Relaxed structures from a DFT study of As on N's site at the threading edge (a-type) dislocation in GaN (P63mc)

They can include metastable forms and reference structures, such as a clean host or a free molecule. Learned potentials proposed many of the starting structures, and made any amorphous part.

The defect in the dipole's cell (AsGa340N339, charge +1, net moment 1 μB), relaxed in r2SCAN:
680
Lattice="27.1075 0 -0.0001 1.6682 27.6389 -0.0003 0 0 10.3674" pbc="T T T"
Ga 19.401 0.197 0
Ga 22.764 0.182 0.003
Ga 26.18 0.332 0.005
Ga 16.008 0.37 0.003
Ga 2.485 0.518 0.004
Ga 12.619 0.563 0.002
Ga 5.884 0.687 0.003
Ga 9.242 0.71 0.002
Ga 21.107 2.897 -0.001
Ga 24.428 2.931 -0.001
Ga 0.693 3.068 0.001
Ga 4.109 3.265 0
Ga 7.57 3.461 0
Ga 1.578 17.112 -0.001
Ga 4.6 17.31 0.001
Ga 7.669 17.397 -0.001
Ga 24.153 19.289 0.028
Ga 27.048 19.819 0.001
Ga 2.982 20.019 0.007
Ga 15.427 19.996 0.001
Ga 6.087 20.137 0.003
Ga 12.338 20.117 0
Ga 9.216 20.167 0.001
Ga 17.294 22.668 -0.001
Ga 4.357 22.822 0.004
Ga 14.056 22.818 0
Ga 7.602 22.903 0.002
Ga 10.831 22.9 0
Ga 22.704 25.042 0.005
Ga 19.245 25.246 0.007
Ga 26.239 25.225 0.002
Ga 2.546 25.419 0.007
Ga 15.862 25.444 0.003
Ga 5.908 25.574 0.004
Ga 9.225 25.636 0.002
Ga 12.529 25.589 0.001
N 21.164 8.387 1.946
N 24.298 8.397 1.946
N 18.042 8.466 1.945
N 27.414 8.501 1.945
N 14.957 8.618 1.942
N 3.352 8.708 1.939
N 11.951 8.834 1.929
N 6.189 9.112 1.895
N 9.136 9.208 1.881
N 19.665 11.219 1.938
N 22.722 11.165 1.937
N 25.778 11.233 1.937
N 1.68 11.428 1.936
N 16.638 11.375 1.938
N 13.648 11.578 1.934
N 4.614 11.741 1.924
N 10.712 11.844 1.917
N 7.649 11.916 1.916
N 21.216 13.965 1.929
N 24.24 13.961 1.927
N 18.219 14.132 1.934
N 27.236 14.145 1.933
N 15.234 14.339 1.936
N 3.092 14.423 1.933
N 12.254 14.546 1.931
N 6.121 14.612 1.931
N 9.201 14.648 1.93
N 22.748 16.693 1.914
N 25.712 16.839 1.924
N 19.782 16.867 1.927
N 1.565 17.12 1.937
N 16.81 17.1 1.938
N 4.586 17.326 1.941
N 13.806 17.281 1.938
N 7.664 17.409 1.939
N 10.751 17.391 1.938
N 24.21 19.505 1.865
N 21.38 19.575 1.912
N 18.455 19.844 1.937
N 27.092 19.79 1.936
N 2.989 20.029 1.948
N 15.423 20.011 1.943
N 6.088 20.142 1.946
N 12.337 20.125 1.945
N 9.215 20.172 1.946
N 22.761 0.145 1.974
N 19.399 0.176 1.97
N 16.009 0.34 1.967
N 26.166 0.281 1.968
N 2.474 0.476 1.968
N 12.619 0.534 1.966
N 5.878 0.662 1.971
N 9.238 0.688 1.971
N 17.79 2.944 1.962
N 21.108 2.874 1.963
N 24.425 2.9 1.964
N 0.687 3.03 1.964
N 14.428 3.1 1.962
N 4.104 3.227 1.968
N 11.022 3.299 1.967
N 7.566 3.449 1.981
N 19.507 5.637 1.956
N 22.757 5.611 1.956
N 16.241 5.738 1.957
N 26.028 5.667 1.958
N 2.243 5.811 1.962
N 12.925 5.909 1.959
N 5.657 6.076 1.973
N 9.506 6.189 1.969
As 24.289 21.808 2.034
N 20.513 22.475 1.951
N 28.178 22.628 1.96
N 17.271 22.668 1.953
N 4.354 22.808 1.957
N 14.049 22.812 1.954
N 7.599 22.893 1.956
N 10.827 22.893 1.955
N 22.693 25.04 1.984
N 26.194 25.148 1.974
N 19.237 25.226 1.972
N 2.527 25.374 1.969
N 15.858 25.421 1.963
N 5.9 25.548 1.965
N 9.22 25.617 1.964
N 12.526 25.57 1.963
Ga 19.431 2.034 2.593
Ga 22.767 2.011 2.594
Ga 26.137 2.132 2.594
Ga 16.071 2.181 2.594
Ga 2.435 2.316 2.597
Ga 12.682 2.374 2.595
Ga 5.869 2.517 2.6
Ga 9.271 2.548 2.598
Ga 21.124 4.723 2.591
Ga 24.403 4.749 2.591
Ga 17.848 4.79 2.59
Ga 0.614 4.868 2.593
Ga 14.537 4.937 2.589
Ga 4.002 5.06 2.599
Ga 11.148 5.138 2.594
Ga 7.543 5.308 2.635
Ga 19.578 7.48 2.591
Ga 22.734 7.454 2.591
Ga 25.892 7.506 2.592
Ga 1.911 7.635 2.594
Ga 16.443 7.578 2.59
Ga 13.356 7.729 2.59
Ga 4.951 7.843 2.596
Ga 10.368 7.938 2.588
Ga 21.177 10.221 2.59
Ga 24.27 10.229 2.59
Ga 18.103 10.304 2.59
Ga 27.343 10.335 2.591
Ga 3.253 10.544 2.589
Ga 15.073 10.461 2.588
Ga 12.084 10.668 2.583
Ga 6.177 10.91 2.588
Ga 9.168 10.985 2.583
Ga 19.67 13.046 2.587
Ga 22.726 12.985 2.587
Ga 25.787 13.054 2.588
Ga 16.663 13.215 2.586
Ga 1.693 13.258 2.588
Ga 13.678 13.418 2.585
Ga 4.657 13.552 2.59
Ga 10.704 13.648 2.587
Ga 7.672 13.71 2.588
Ga 21.211 15.774 2.583
Ga 24.264 15.762 2.585
Ga 18.225 15.963 2.585
Ga 27.274 15.962 2.587
Ga 3.134 16.241 2.592
Ga 15.25 16.179 2.586
Ga 6.149 16.425 2.592
Ga 12.25 16.369 2.588
Ga 9.206 16.462 2.59
Ga 22.767 18.48 2.581
Ga 25.721 18.641 2.587
Ga 19.829 18.685 2.584
Ga 1.56 18.936 2.599
Ga 16.88 18.94 2.589
Ga 13.847 19.112 2.589
Ga 4.575 19.15 2.595
Ga 7.663 19.233 2.592
Ga 10.765 19.217 2.59
Ga 26.737 21.534 2.647
Ga 18.793 21.656 2.59
Ga 2.79 21.845 2.59
Ga 15.61 21.837 2.587
Ga 6.007 21.968 2.591
Ga 9.216 22.002 2.59
Ga 12.416 21.955 2.588
Ga 20.87 24.279 2.606
Ga 24.463 24.338 2.629
Ga 17.481 24.489 2.593
Ga 27.992 24.456 2.6
Ga 4.264 24.638 2.595
Ga 14.152 24.644 2.59
Ga 7.579 24.727 2.593
Ga 10.863 24.728 2.591
Ga 22.727 26.928 2.599
Ga 26.164 27.029 2.59
Ga 19.324 27.065 2.597
Ga 2.482 27.214 2.596
Ga 15.934 27.255 2.594
Ga 5.883 27.39 2.595
Ga 12.566 27.414 2.593
Ga 9.232 27.463 2.594
Ga 7.692 8.414 2.715
Ga 21.82 21.283 2.686
N 21.126 4.733 4.549
N 17.854 4.799 4.548
N 24.402 4.764 4.549
N 14.547 4.953 4.549
N 19.582 7.477 4.538
N 22.734 7.454 4.538
N 25.887 7.507 4.537
N 1.898 7.631 4.533
N 16.455 7.569 4.534
N 13.382 7.713 4.527
N 4.926 7.822 4.525
N 10.41 7.907 4.515
N 7.704 8.125 4.514
N 21.177 10.212 4.531
N 24.274 10.222 4.532
N 18.1 10.287 4.531
N 27.351 10.323 4.531
N 15.07 10.439 4.529
N 3.265 10.528 4.528
N 12.08 10.648 4.522
N 6.195 10.865 4.507
N 9.159 10.947 4.498
N 19.66 13.025 4.524
N 22.729 12.973 4.524
N 25.803 13.041 4.525
N 1.711 13.244 4.527
N 16.65 13.19 4.527
N 13.664 13.395 4.527
N 4.674 13.531 4.522
N 10.692 13.626 4.518
N 7.675 13.69 4.515
N 21.199 15.743 4.511
N 24.279 15.745 4.513
N 18.212 15.936 4.523
N 27.286 15.958 4.523
N 3.14 16.234 4.53
N 15.239 16.157 4.53
N 6.153 16.412 4.528
N 9.201 16.449 4.527
N 12.239 16.351 4.528
N 22.758 18.414 4.482
N 19.827 18.651 4.511
N 25.695 18.656 4.508
N 16.882 18.919 4.533
N 1.521 18.952 4.538
N 4.563 19.143 4.539
N 13.845 19.099 4.535
N 7.657 19.227 4.537
N 10.762 19.209 4.536
N 15.622 21.837 4.547
N 2.776 21.854 4.548
N 6.001 21.974 4.548
N 9.214 22.005 4.546
N 12.419 21.957 4.546
N 19.438 2.043 4.558
N 22.77 2.027 4.559
N 16.076 2.204 4.555
N 26.141 2.167 4.554
N 2.437 2.352 4.559
N 12.685 2.401 4.559
N 5.87 2.54 4.568
N 9.27 2.568 4.568
N 0.611 4.894 4.55
N 3.999 5.09 4.56
N 11.155 5.161 4.557
N 7.554 5.319 4.591
N 21.946 21.266 4.564
N 26.663 21.638 4.585
N 18.828 21.653 4.552
N 20.91 24.294 4.574
N 24.545 24.277 4.583
N 17.498 24.506 4.559
N 28.001 24.493 4.562
N 4.263 24.659 4.557
N 7.578 24.743 4.554
N 10.864 24.742 4.553
N 14.158 24.66 4.554
N 22.751 26.91 4.572
N 19.335 27.085 4.563
N 26.175 27.071 4.553
N 2.485 27.254 4.558
N 15.939 27.281 4.558
N 5.884 27.417 4.56
N 12.566 27.435 4.559
N 9.233 27.483 4.56
Ga 19.4 0.197 5.189
Ga 22.765 0.183 5.19
Ga 26.187 0.343 5.19
Ga 16.008 0.37 5.187
Ga 2.488 0.521 5.188
Ga 12.619 0.564 5.186
Ga 5.885 0.688 5.186
Ga 9.242 0.71 5.185
Ga 21.107 2.897 5.183
Ga 24.428 2.932 5.184
Ga 17.789 2.966 5.182
Ga 0.695 3.072 5.184
Ga 14.429 3.128 5.181
Ga 4.11 3.266 5.184
Ga 11.023 3.334 5.18
Ga 7.571 3.462 5.184
Ga 19.507 5.646 5.179
Ga 22.756 5.624 5.18
Ga 16.245 5.746 5.175
Ga 26.026 5.683 5.179
Ga 2.241 5.83 5.176
Ga 12.932 5.919 5.169
Ga 5.664 6.1 5.171
Ga 9.499 6.228 5.164
Ga 21.163 8.382 5.18
Ga 24.297 8.392 5.181
Ga 18.042 8.455 5.179
Ga 27.413 8.492 5.182
Ga 14.963 8.6 5.178
Ga 3.35 8.691 5.182
Ga 11.964 8.81 5.175
Ga 6.23 9.057 5.165
Ga 9.12 9.155 5.154
Ga 22.722 11.15 5.181
Ga 19.656 11.2 5.18
Ga 25.787 11.216 5.182
Ga 1.695 11.407 5.181
Ga 16.629 11.352 5.178
Ga 13.641 11.554 5.176
Ga 4.641 11.713 5.176
Ga 10.699 11.816 5.172
Ga 7.658 11.89 5.173
Ga 21.203 13.934 5.179
Ga 24.25 13.934 5.182
Ga 18.202 14.105 5.178
Ga 27.255 14.122 5.182
Ga 15.22 14.312 5.177
Ga 3.116 14.402 5.182
Ga 12.24 14.523 5.178
Ga 6.136 14.593 5.18
Ga 9.2 14.631 5.178
Ga 22.73 16.63 5.175
Ga 19.765 16.838 5.176
Ga 25.722 16.805 5.185
Ga 1.578 17.111 5.189
Ga 16.798 17.073 5.179
Ga 4.6 17.309 5.186
Ga 13.795 17.26 5.181
Ga 7.669 17.397 5.183
Ga 10.747 17.377 5.182
Ga 21.377 19.556 5.157
Ga 18.465 19.82 5.18
Ga 27.05 19.806 5.215
Ga 2.983 20.019 5.195
Ga 15.427 19.996 5.183
Ga 6.088 20.136 5.188
Ga 12.337 20.117 5.184
Ga 9.216 20.167 5.185
Ga 20.584 22.441 5.18
Ga 17.289 22.668 5.179
Ga 28.242 22.674 5.215
Ga 4.366 22.822 5.19
Ga 14.055 22.818 5.183
Ga 7.604 22.903 5.186
Ga 10.831 22.9 5.184
Ga 22.694 25.041 5.212
Ga 19.244 25.246 5.193
Ga 26.273 25.265 5.209
Ga 2.556 25.426 5.193
Ga 15.861 25.444 5.187
Ga 5.912 25.575 5.188
Ga 9.226 25.636 5.186
Ga 12.528 25.589 5.185
Ga 24.143 19.314 5.331
Ga 25.105 22.58 5.315
N 12.621 0.532 7.15
N 17.794 2.938 7.147
N 21.108 2.874 7.146
N 24.426 2.904 7.148
N 0.693 3.039 7.147
N 14.43 3.097 7.146
N 19.506 5.636 7.139
N 22.757 5.612 7.14
N 16.242 5.735 7.14
N 26.028 5.668 7.142
N 2.246 5.815 7.146
N 12.925 5.908 7.143
N 21.164 8.386 7.129
N 24.298 8.397 7.129
N 18.041 8.463 7.129
N 27.414 8.502 7.128
N 14.956 8.616 7.126
N 3.352 8.711 7.122
N 11.95 8.833 7.112
N 6.189 9.114 7.079
N 9.136 9.208 7.065
N 19.662 11.214 7.121
N 22.722 11.163 7.121
N 25.778 11.233 7.121
N 1.68 11.43 7.12
N 16.636 11.372 7.122
N 13.647 11.577 7.118
N 4.613 11.745 7.108
N 10.712 11.844 7.101
N 7.649 11.916 7.099
N 21.21 13.951 7.111
N 24.241 13.957 7.112
N 18.214 14.124 7.118
N 27.235 14.15 7.117
N 15.233 14.337 7.12
N 3.089 14.43 7.118
N 12.252 14.546 7.115
N 6.12 14.613 7.115
N 9.201 14.648 7.113
N 22.732 16.655 7.091
N 19.769 16.847 7.11
N 25.708 16.849 7.11
N 1.557 17.14 7.125
N 16.806 17.097 7.121
N 4.585 17.328 7.124
N 13.803 17.28 7.122
N 7.663 17.409 7.123
N 10.75 17.391 7.122
N 21.344 19.509 7.076
N 24.139 19.563 7.137
N 18.447 19.838 7.122
N 27.058 19.842 7.129
N 2.983 20.034 7.133
N 15.418 20.011 7.126
N 6.085 20.142 7.131
N 12.335 20.125 7.128
N 9.214 20.172 7.13
N 20.53 22.459 7.138
N 25.013 22.494 7.148
N 17.272 22.667 7.136
N 4.364 22.81 7.143
N 14.049 22.812 7.137
N 7.602 22.893 7.14
N 10.828 22.893 7.138
N 15.862 25.419 7.147
N 5.905 25.551 7.149
N 9.222 25.618 7.147
N 12.527 25.57 7.146
N 19.412 0.161 7.157
N 22.768 0.15 7.157
N 16.014 0.335 7.151
N 26.181 0.306 7.153
N 2.481 0.484 7.151
N 5.88 0.664 7.154
N 9.24 0.689 7.154
N 4.107 3.23 7.152
N 11.022 3.298 7.151
N 7.568 3.45 7.164
N 5.658 6.078 7.157
N 9.507 6.188 7.153
N 28.23 22.654 7.153
N 22.735 24.994 7.175
N 19.252 25.212 7.158
N 26.258 25.227 7.161
N 2.547 25.392 7.152
Ga 22.765 18.444 7.74
Ga 25.67 18.686 7.747
Ga 26.64 21.645 7.729
Ga 24.563 24.247 7.739
Ga 19.437 2.024 7.776
Ga 22.766 2.012 7.777
Ga 26.143 2.145 7.779
Ga 16.074 2.177 7.777
Ga 2.439 2.322 7.781
Ga 12.684 2.373 7.779
Ga 5.87 2.518 7.784
Ga 9.271 2.548 7.782
Ga 21.123 4.722 7.775
Ga 17.849 4.786 7.773
Ga 24.402 4.75 7.775
Ga 0.617 4.874 7.777
Ga 14.538 4.935 7.773
Ga 4.003 5.062 7.783
Ga 11.148 5.137 7.777
Ga 7.544 5.309 7.819
Ga 19.577 7.479 7.774
Ga 22.734 7.454 7.775
Ga 25.892 7.507 7.776
Ga 1.912 7.638 7.778
Ga 16.443 7.575 7.774
Ga 13.355 7.728 7.773
Ga 4.951 7.845 7.78
Ga 10.367 7.937 7.772
Ga 21.177 10.22 7.773
Ga 24.27 10.229 7.774
Ga 18.101 10.301 7.773
Ga 27.343 10.336 7.775
Ga 3.253 10.547 7.773
Ga 15.071 10.459 7.772
Ga 12.084 10.668 7.767
Ga 6.175 10.912 7.772
Ga 9.168 10.985 7.767
Ga 19.665 13.038 7.771
Ga 22.725 12.982 7.77
Ga 25.788 13.055 7.771
Ga 16.659 13.21 7.77
Ga 1.691 13.262 7.771
Ga 13.676 13.417 7.768
Ga 4.654 13.556 7.773
Ga 10.703 13.648 7.771
Ga 7.671 13.711 7.772
Ga 21.202 15.757 7.767
Ga 24.266 15.762 7.763
Ga 18.214 15.952 7.77
Ga 27.266 15.975 7.767
Ga 15.246 16.178 7.77
Ga 3.126 16.253 7.775
Ga 6.146 16.426 7.775
Ga 12.248 16.368 7.772
Ga 9.204 16.462 7.773
Ga 19.801 18.654 7.774
Ga 16.87 18.937 7.772
Ga 1.525 18.969 7.78
Ga 13.843 19.112 7.773
Ga 4.566 19.152 7.778
Ga 7.66 19.233 7.775
Ga 10.764 19.217 7.774
Ga 18.781 21.65 7.776
Ga 15.609 21.836 7.771
Ga 2.79 21.853 7.78
Ga 6.01 21.969 7.775
Ga 9.217 22.002 7.774
Ga 12.416 21.955 7.772
Ga 20.899 24.265 7.789
Ga 17.487 24.487 7.777
Ga 28.008 24.476 7.776
Ga 4.269 24.641 7.777
Ga 14.154 24.644 7.774
Ga 7.582 24.728 7.776
Ga 10.864 24.729 7.775
Ga 22.751 26.894 7.777
Ga 19.333 27.055 7.779
Ga 26.181 27.054 7.783
Ga 2.488 27.226 7.78
Ga 15.937 27.253 7.778
Ga 5.885 27.393 7.779
Ga 12.567 27.414 7.777
Ga 9.234 27.463 7.778
Ga 7.691 8.415 7.899
Ga 21.727 21.173 7.861
N 19.438 2.043 9.741
N 22.77 2.026 9.742
N 16.076 2.203 9.739
N 26.139 2.162 9.741
N 2.436 2.35 9.744
N 12.685 2.401 9.742
N 21.126 4.732 9.733
N 17.854 4.799 9.732
N 24.402 4.763 9.733
N 0.611 4.892 9.735
N 14.547 4.953 9.732
N 3.999 5.089 9.744
N 11.155 5.161 9.741
N 19.582 7.476 9.721
N 22.734 7.453 9.722
N 25.887 7.506 9.721
N 1.898 7.63 9.717
N 16.455 7.568 9.718
N 13.382 7.713 9.711
N 4.926 7.822 9.708
N 10.41 7.907 9.698
N 7.704 8.125 9.697
N 21.177 10.211 9.715
N 24.274 10.221 9.715
N 18.099 10.287 9.715
N 27.352 10.322 9.715
N 15.07 10.439 9.713
N 3.266 10.527 9.711
N 12.08 10.648 9.706
N 6.196 10.865 9.691
N 9.159 10.947 9.682
N 19.658 13.023 9.709
N 22.729 12.971 9.708
N 25.804 13.04 9.709
N 1.713 13.242 9.71
N 16.65 13.191 9.711
N 13.664 13.395 9.71
N 4.675 13.531 9.705
N 10.692 13.626 9.701
N 7.675 13.69 9.699
N 21.196 15.739 9.698
N 24.278 15.743 9.697
N 18.213 15.938 9.708
N 27.291 15.951 9.705
N 3.141 16.235 9.713
N 15.239 16.157 9.713
N 6.153 16.412 9.712
N 9.202 16.449 9.71
N 12.239 16.351 9.712
N 22.731 18.394 9.657
N 25.723 18.633 9.676
N 19.832 18.657 9.704
N 16.883 18.92 9.717
N 1.521 18.955 9.72
N 4.563 19.143 9.722
N 13.846 19.099 9.719
N 7.657 19.227 9.72
N 10.762 19.209 9.72
N 21.97 21.265 9.699
N 26.63 21.634 9.703
N 18.838 21.653 9.735
N 15.626 21.837 9.731
N 2.762 21.855 9.743
N 5.997 21.974 9.733
N 9.213 22.006 9.73
N 12.419 21.957 9.729
N 24.537 24.264 9.722
N 17.5 24.505 9.742
N 4.259 24.658 9.742
N 7.577 24.743 9.738
N 10.863 24.742 9.737
N 14.159 24.66 9.738
N 19.336 27.084 9.745
N 2.482 27.25 9.745
N 15.94 27.28 9.741
N 5.883 27.416 9.744
N 12.567 27.435 9.743
N 9.233 27.483 9.743
N 5.87 2.54 9.752
N 9.27 2.568 9.751
N 7.554 5.319 9.775
N 20.918 24.293 9.757
N 27.991 24.49 9.75
N 22.754 26.91 9.752
N 26.169 27.058 9.753
Ga 24.941 22.461 10.196
Ga 9.499 6.228 10.348
Ga 6.23 9.057 10.348
Ga 9.12 9.155 10.338
Ga 17.789 2.965 10.365
Ga 14.429 3.128 10.364
Ga 11.023 3.333 10.364
Ga 19.507 5.646 10.362
Ga 22.756 5.623 10.363
Ga 16.245 5.746 10.359
Ga 26.025 5.682 10.363
Ga 2.24 5.828 10.36
Ga 12.932 5.919 10.352
Ga 5.663 6.099 10.355
Ga 21.163 8.381 10.364
Ga 24.297 8.391 10.365
Ga 18.042 8.455 10.363
Ga 27.413 8.491 10.366
Ga 14.964 8.6 10.362
Ga 3.35 8.69 10.366
Ga 11.964 8.81 10.358
Ga 22.722 11.149 10.364
Ga 19.656 11.199 10.364
Ga 25.787 11.215 10.365
Ga 1.696 11.406 10.364
Ga 16.629 11.353 10.362
Ga 13.641 11.554 10.36
Ga 4.641 11.713 10.359
Ga 10.699 11.816 10.356
Ga 7.658 11.89 10.356
Ga 21.202 13.931 10.364
Ga 24.25 13.932 10.363
Ga 18.202 14.106 10.362
Ga 27.257 14.118 10.363
Ga 15.22 14.313 10.361
Ga 3.116 14.402 10.364
Ga 12.24 14.523 10.362
Ga 6.136 14.593 10.363
Ga 9.2 14.631 10.362
Ga 22.728 16.62 10.363
Ga 19.766 16.84 10.362
Ga 25.729 16.793 10.361
Ga 16.798 17.074 10.363
Ga 13.796 17.26 10.365
Ga 10.747 17.377 10.366
Ga 21.387 19.559 10.357
Ga 18.465 19.821 10.366
Ga 20.598 22.445 10.361
Ga 28.197 22.662 10.364
